Relaxed structures from a DFT study of Mg on In's site near the interface of amorphous HfO2 on amorphous In3GaZn2O8

They can include metastable forms and reference structures, such as a clean host or a free molecule. Learned potentials proposed many of the starting structures, and made any amorphous part.

A periodic cell (Ga20Hf80In59MgO320Zn40, charge +1), relaxed in HSE06:
520
Lattice="11 11 0 -11 11 0 0 0 26.6804" pbc="T T T"
O -5.759 14.358 0.048
In -9.259 9.263 0.229
O 4.311 5.838 0.318
In 1.73 9.195 0.28
O 4.366 16.816 0.316
O -6.135 11.051 0.615
O 4.072 11.216 0.569
Ga 0.845 4.054 0.745
O -7.503 8.31 0.704
O 3.533 8.34 0.709
Ga 0.799 15.114 0.755
O -0.479 5.388 0.932
O -0.544 16.463 0.927
In -1.366 1.8 0.958
O 0.398 7.814 1.148
Zn 4.782 12.931 1.118
O 0.37 18.834 1.114
Zn -5.973 12.836 1.198
O 6.748 9.845 1.254
O -3.485 9.877 1.296
Mg -1.269 13.049 1.286
O -3.947 5.318 1.4
Zn -4.079 7.371 1.377
Zn 6.811 7.47 1.437
O -3.952 16.395 1.381
O -2.143 7.42 1.569
O -2.223 18.502 1.636
In -1.346 9.49 1.745
O 0.771 10.292 1.84
In -1.224 20.374 1.792
O 0.586 2.571 1.915
O 1.943 5.058 1.949
O 1.93 16.136 1.923
O 0.764 21.23 1.904
In -6.151 9.542 1.998
In 4.728 9.667 2.009
In -9.066 11.955 1.954
O 0.551 13.705 1.986
In 3.669 6.556 2.113
Zn -5.195 15.122 2.085
In 3.664 17.577 2.083
Zn 7.153 11.48 2.163
Zn 5.884 15.144 2.331
In -2.106 5.27 2.355
Ga 0.725 6.438 2.388
O 9.143 11.272 2.42
Zn -3.703 11.425 2.444
O -4.481 13.285 2.435
In -2.156 16.347 2.383
Ga 0.727 17.505 2.399
O -1.699 11.484 2.514
In 1.732 12.046 2.466
O -7.451 13.158 2.52
O 6.334 13.29 2.455
O 3.46 13.23 2.602
O -5.583 7.655 2.714
O -1.867 3.17 2.757
O 5.328 7.7 2.78
O -1.853 14.317 2.859
O -7.871 10.42 2.983
O 2.107 7.344 3.249
O 3.05 10.452 3.173
O 2.119 18.404 3.243
Zn 3.042 3.863 3.299
Zn 2.993 14.953 3.317
O 4.65 5.033 3.351
O 4.618 16.094 3.398
O -0.521 5.988 3.648
O -5.213 10.707 3.569
O 5.738 10.808 3.584
O -0.503 17 3.656
In 1.49 9.195 3.751
In 1.554 20.282 3.75
O -0.728 9.148 3.865
Zn -6.788 11.839 3.912
Zn 7.663 13.437 3.933
O -0.693 20.11 3.913
In -0.01 3.33 4.007
Zn 4.245 11.95 3.959
Zn -3.309 13.556 3.977
In -0.052 14.554 4.057
O -3.112 5.649 4.229
O 0.622 1.259 4.309
O 0.645 12.369 4.343
O -3.088 16.694 4.294
In 9.894 11.115 4.526
In -1.099 11.173 4.537
In -5.23 6.595 4.646
In 5.758 6.589 4.631
In -1.782 7.424 4.633
In -1.795 18.437 4.686
O 1.829 4.01 4.754
O -3.737 8.132 4.836
O 7.251 8.156 4.826
O 1.815 15.114 4.788
O -3.04 11.727 4.943
O 7.987 11.713 4.929
In 6.577 9.972 5.321
In -4.376 9.954 5.37
O -7.564 12.317 5.548
O -1.211 3.685 5.631
O 3.433 12.383 5.596
O 3.804 6.905 5.662
O -3.954 14.142 5.714
O 7.035 14.113 5.664
O -1.219 14.743 5.715
O 3.825 17.942 5.667
Ga -2.92 4.663 5.839
O 1.798 9.24 5.793
O -9.161 9.317 5.792
Ga -2.936 15.705 5.907
In 2.575 5.268 6.23
O -4.691 5.534 6.341
O 4.697 9.723 6.344
In -9.507 12.08 6.271
In 1.501 12.137 6.312
In 2.596 16.32 6.279
O -6.267 9.732 6.352
O -4.708 16.562 6.355
O -1.146 7.924 6.532
Ga -7.647 8.486 6.549
Ga 3.331 8.455 6.54
O -0.368 11.045 6.521
O 10.609 11.009 6.534
O -1.127 18.913 6.57
In 7.605 12.445 6.939
Zn -5.516 14.618 6.893
Zn 5.493 14.604 6.883
Zn 0.266 9.16 6.993
Ga -6.768 11.419 6.961
Ga 4.227 11.408 6.969
In -3.399 12.459 6.963
Zn 0.287 20.155 6.998
O -3.546 10.387 7.225
O 7.414 10.38 7.193
O -2.202 5.296 7.447
O -5.452 12.587 7.413
O 5.552 12.581 7.411
O 3.81 4.272 7.505
O 0.992 5.507 7.487
O 3.835 15.293 7.514
O -2.236 16.316 7.527
O 1.002 16.53 7.524
In -0.443 3.959 7.662
In -0.441 14.989 7.714
O 0.824 2.231 7.92
Ga -1.866 7.029 7.929
O -8.295 11.272 7.941
O 2.695 11.272 7.946
O 0.824 13.258 7.956
Ga -1.881 18.053 7.97
O -1.941 2.309 8.065
O -1.936 13.313 8.084
Zn -4.646 6.05 8.168
Zn -4.664 17.072 8.182
O 2.822 8.09 8.278
O 2.823 19.099 8.27
In -0.735 11.573 8.581
In 10.272 11.569 8.574
O -3.474 7.551 8.731
O 7.507 7.577 8.749
O -4.688 15.09 8.813
O 6.329 15.081 8.809
O 0.443 9.759 8.867
O 0.457 20.757 8.876
Zn 1.458 6.71 8.983
Zn 1.46 17.727 9.018
In -3.979 9.653 9.095
In 7.012 9.679 9.085
O -0.609 7.015 9.282
O -0.613 18.023 9.308
Zn -5.58 12.331 9.437
Zn 5.422 12.335 9.432
Zn -8.89 12.916 9.366
Zn 2.108 12.924 9.391
In -8.411 9.77 9.549
In 2.583 9.769 9.545
In 4.287 4.461 9.556
O -5.98 10.395 9.574
O 5.003 10.402 9.572
In 4.305 15.462 9.563
O 9.019 10.039 9.737
O -3.717 12.275 9.739
O 7.287 12.251 9.732
In -2.986 3.354 9.75
O -0.974 4.226 9.789
O -5.734 6.412 9.834
O 5.252 6.415 9.838
O -1.985 10.041 9.75
In -2.997 14.373 9.758
O -0.975 15.233 9.815
O -7.033 13.449 9.89
O 3.972 13.453 9.895
O 2.64 5.648 10.255
Ga -0.522 8.791 10.264
O 2.659 16.651 10.264
Ga -0.521 19.799 10.271
O -0.59 1.189 10.523
O -0.586 12.192 10.529
O 1.306 8.034 10.713
O 1.311 19.032 10.716
Ga -1.209 5.892 10.775
O -8.696 11.436 10.756
O 2.305 11.434 10.759
Ga -1.217 16.904 10.793
In -4.001 7.04 10.983
In 6.988 7.061 10.987
In 3.758 7.176 11.129
In 3.781 18.17 11.146
O 1.635 2.952 11.191
O -2.998 5.256 11.166
O -4.372 9.052 11.161
O 6.63 9.077 11.159
O 1.64 13.954 11.198
O -3.01 16.269 11.165
O -1.848 7.649 11.327
In -2.492 11.589 11.258
In 8.509 11.576 11.259
O -1.858 18.66 11.339
O -7.435 9.137 11.536
O 3.56 9.139 11.543
Ga -5.846 10.12 11.536
Ga 5.147 10.127 11.535
In -0.401 3.019 11.583
In -0.398 14.021 11.594
O -2.494 2.699 11.771
O -2.491 13.707 11.776
Zn -10.258 11.375 11.852
Zn 0.742 11.368 11.851
In -7.45 12.909 11.926
In 3.556 12.909 11.932
O 4.031 4.059 12.106
In 2.019 4.771 12.11
O -0.215 9.674 12.093
O 4.043 15.056 12.115
In 2.03 15.774 12.111
O -0.212 20.678 12.09
O -0.137 5.222 12.169
O -5.586 11.872 12.222
O 5.418 11.877 12.225
O -0.13 16.233 12.171
O 5.39 6.746 12.545
O -5.591 6.732 12.552
In 1.305 8.31 12.791
In 1.312 19.313 12.788
Zn -2.959 4.203 12.908
Zn -2.969 15.213 12.901
O -2.954 10.689 13.021
O 8.055 10.696 13.035
In -1.892 8.787 13.085
In -1.889 19.793 13.094
O -0.182 1.505 13.164
O 2.583 6.585 13.173
O -0.175 12.502 13.161
O 2.599 17.59 13.167
Ga 4.962 5.092 13.266
Ga 4.976 16.08 13.28
O -8.384 12.004 13.571
O 2.622 11.999 13.573
O -5.802 9.845 13.67
O 5.199 9.854 13.676
O -4.622 15.088 13.791
O 6.391 15.078 13.811
O -0.314 7.48 13.867
O 1.229 14.922 13.946
O -0.308 18.487 13.863
O 1.225 3.925 13.957
Zn -5.131 8.041 13.979
Zn 5.863 8.045 13.974
O -3.272 7.747 14.119
O 7.721 7.738 14.102
Hf -4.637 11.399 14.205
Hf 6.36 11.407 14.214
Zn -7.628 10.364 14.33
Zn 3.371 10.357 14.334
O -1.812 4.596 14.423
Hf -0.033 5.57 14.375
O -1.81 15.59 14.406
Hf -0.032 16.573 14.362
O -8.766 8.765 14.65
Hf 1.186 2.023 14.685
O 2.226 8.76 14.657
Zn -1.205 11.723 14.699
Zn 9.789 11.722 14.71
Hf 1.196 13.027 14.68
O 4.313 5.293 15.005
O 4.323 16.291 15.015
O -5.785 12.912 15.09
O 5.211 12.919 15.105
Hf 3.131 6.988 15.342
Hf 3.136 17.991 15.339
O -10.499 10.949 15.403
O 0.493 10.944 15.401
O -2.916 11.433 15.387
O 8.078 11.43 15.402
Zn -2.705 6.71 15.578
Zn -2.711 17.711 15.567
O -0.565 2.434 15.667
O -6.102 7.966 15.677
O 4.89 7.97 15.67
O -0.552 13.437 15.652
O 1.483 5.907 15.822
Hf -5.178 14.89 15.761
Hf 5.821 14.884 15.781
O 1.489 16.9 15.796
O -5.126 10.75 16.183
O 5.861 10.76 16.189
O -8.533 13.358 16.231
O 2.469 13.367 16.229
O -0.99 16.947 16.239
O -0.989 5.939 16.266
O -7.865 10.7 16.297
O 3.118 10.708 16.295
Hf -1.749 3.86 16.439
O -4.028 5.426 16.393
O -3.515 13.798 16.371
O 7.484 13.791 16.402
Hf -1.746 14.852 16.413
O -4.049 16.442 16.378
Hf -9.616 9.724 16.675
Hf 1.373 9.73 16.675
Hf -6.646 12.2 16.835
Hf 4.339 12.202 16.848
O -3.353 7.918 17.083
O 7.648 7.933 17.062
Hf -5.179 8.921 17.202
Hf 5.819 8.927 17.192
O 2.475 18.812 17.246
O 2.492 7.817 17.267
Hf -3.206 11.91 17.306
Hf 7.79 11.902 17.325
O -6.329 14.379 17.334
O -0.199 8.278 17.402
O 4.652 14.39 17.353
O -0.198 19.286 17.381
O 0.146 4.091 17.6
Hf 0.656 6.405 17.645
O 0.158 15.121 17.577
Hf 0.654 17.412 17.613
O -1.528 10.669 17.688
O 9.484 10.674 17.676
Hf 2.022 3.297 17.907
Hf 2.038 14.317 17.903
O -2.357 4.631 18.234
O -1.733 13.085 18.199
O -2.352 15.659 18.194
O -1.747 2.054 18.265
O -5.046 12.255 18.311
O 5.938 12.266 18.332
Hf -3.915 17.016 18.34
Hf -1.951 19.8 18.341
Hf -3.91 6 18.355
O -5.677 7.379 18.438
O 5.317 7.376 18.423
Hf -1.953 8.788 18.363
O -6.485 9.884 18.547
O 4.502 9.878 18.519
O -3.768 10.008 18.523
O 7.224 10.022 18.515
O -9.688 10.646 18.49
O 1.282 10.668 18.479
O 2.204 5.164 18.702
O -7.618 12.881 18.681
O 3.358 12.879 18.684
O 2.194 16.188 18.704
O 0.915 2.111 19.13
O 0.898 13.146 19.118
Hf -0.497 0.543 19.235
Hf -0.509 11.573 19.214
O -5.003 15.789 19.322
O 5.987 15.792 19.342
Hf -0.936 3.64 19.434
Hf -7.335 8.143 19.425
Hf 3.638 8.13 19.381
Hf -5.747 13.979 19.421
Hf -0.931 14.696 19.389
O -0.294 5.843 19.508
O -2.63 7.15 19.503
Hf 5.232 13.988 19.456
O -0.289 16.921 19.483
O -2.645 18.182 19.481
O 1.523 7.695 19.742
O 1.559 18.748 19.784
Hf -5.063 10.684 20.036
Hf 5.884 10.711 20.013
O -0.975 20.476 20.019
O -1.005 9.451 20.05
Hf -8.467 11.655 20.078
Hf 2.48 11.684 20.102
O -4.147 13.417 20.467
O 6.803 13.417 20.534
Hf 1.56 5.752 20.625
Hf 1.551 16.797 20.619
O -1.14 1.908 20.723
O 3.649 6.554 20.672
O 2.723 9.712 20.735
O -6.453 12.007 20.728
O 4.493 12.038 20.736
O -1.192 12.963 20.651
O -2.263 15.527 20.695
O 3.661 17.536 20.658
O -2.267 4.436 20.755
O -8.233 9.721 20.788
O -5.887 9.015 20.925
O 5.086 9.028 20.895
O 0.523 3.956 21.02
O -10.324 11.175 21.003
O 0.62 11.183 20.993
O 0.47 15.038 21.006
Hf -1.659 6.279 21.123
Hf -1.67 17.36 21.118
Hf 0.743 9.053 21.171
O -6.655 14.652 21.156
O 4.283 14.682 21.168
Hf 0.743 20.081 21.208
O 7.327 10.665 21.343
O -3.608 10.618 21.37
O -8.637 12.872 21.743
O 2.257 12.934 21.726
O 0.142 6.917 21.884
Hf -3.49 14.501 21.917
O 0.13 18.011 21.886
Hf 0.248 13.196 22.05
Hf 7.473 14.45 22.021
O -2.959 18.612 22.045
Hf 0.377 2.12 22.058
O -2.875 7.562 22.091
Hf 4.398 5.445 22.235
Hf 4.393 16.483 22.245
O -4.572 16.193 22.341
O -4.588 5.188 22.394
O 2.286 5.543 22.515
O 2.263 16.654 22.535
Hf 3.931 9.097 22.582
Hf -7.045 9.166 22.619
Hf -2.658 9.487 22.59
Hf 8.238 9.527 22.578
Hf -6.779 13.109 22.657
Hf 4.1 13.151 22.654
O 2.007 8.483 22.794
O -0.634 9.346 22.831
O -0.762 20.426 22.804
O 1.996 19.596 22.86
O -2.137 5.303 23.088
O 4.144 11.025 23.103
O -2.142 16.405 23.053
O 4.89 7.332 23.244
O -6.563 11.028 23.19
O -4.69 13.288 23.209
O -1.995 13.668 23.165
O -2.174 2.56 23.326
O -6.228 7.381 23.279
O 6.137 13.321 23.289
O 0.608 0.647 23.738
O 0.315 11.858 23.662
O -6.887 14.972 23.652
O 4.018 15.044 23.661
Hf -3.791 17.594 23.741
O 0.417 3.192 23.802
Hf -3.698 6.558 23.775
Hf 1.349 6.781 23.804
O 0.444 14.383 23.784
Hf 1.361 17.894 23.806
O 7.269 8.666 24.142
O -3.719 8.64 24.155
O -2.305 10.808 24.183
O 8.523 10.895 24.256
Hf -1.278 4.135 24.543
Hf -3.263 12.677 24.508
Hf -1.288 15.292 24.546
O -7.728 12.79 24.578
O 3.073 12.843 24.563
Hf -0.265 10.176 24.669
Hf 7.451 12.7 24.736
Hf -0.535 21.27 24.693
O 3.776 9.131 24.792
O -0.045 5.796 24.908
O -7.205 9.242 24.874
O -0.066 16.971 24.917
O -5.228 5.816 24.978
O 2.859 6.219 24.98
O -5.267 16.705 24.952
O 2.812 17.335 25.056
O 0.623 8.3 25.219
Hf 3.89 11.087 25.207
O 5.953 11.21 25.182
Hf 1.029 13.028 25.192
Hf 1.195 1.867 25.272
Hf -6.792 11.141 25.328
O -4.668 11.362 25.267
O 0.547 19.542 25.252
O -2.992 14.466 25.387
O -2.986 3.502 25.503
O -2.569 6.314 25.467
O -2.585 17.213 25.451
Hf 3.88 4.351 25.616
Hf -6.479 7.41 25.575
Hf 4.512 7.366 25.569
Hf 3.805 15.375 25.617
O 1.613 10.882 25.665
Hf -3.543 9.773 25.929
Hf 7.258 9.822 25.951
O -1.567 9.116 26.139
O -0.161 0.562 26.206
O -0.392 3.101 26.212
O -0.712 11.658 26.204
O -0.406 14.203 26.206
Zn -4.128 15.764 26.248
O 2.178 3.497 26.264
Zn -4.261 4.697 26.286
Hf -0.912 7.071 26.335
O 6.207 8.083 26.337
O 2.15 14.503 26.308
O -1.747 20.174 26.269
O -2.119 12.016 26.387
Hf -1.001 18.13 26.352
O -4.872 8.307 26.495
O -8.637 11.306 26.465
O 5.213 14.246 26.47
O 7.951 11.969 26.645
